compound  theory  remark  segregation energy from the Ag lattice interior, most stable bulk site as reference (negative = stable segregation) [eV]
GB diffusion of O in fcc Ag, Σ9 (221)[1-10] symmetric tilt boundary  PBEsol  the same calculation in r2SCAN missed its lab check  -0.89